Computed values

Calculations on TiV₄W (space group F4̄3m, #216) with GGA-PBEsol (remark: doubtful) yield an electrical resistivity at 300 K of 112.8 uOhm cm.